4H-carborundum (space group P6₃mc), S–O defect pair (S_C–O_C), 4H polytype, charge +2, on the C site with 4 Si at 1.89 Å, atom: S with 4 Si at 2.17 to 2.46 Å and 1 O at 2.75 Å, part of the defect
functional: HSE06 ΔSCF on r2SCAN geometries
remark: such values missed their lab check, which had only other elements
ΔEB(S 2p) relative to S_C (q = +2): -0.55 eV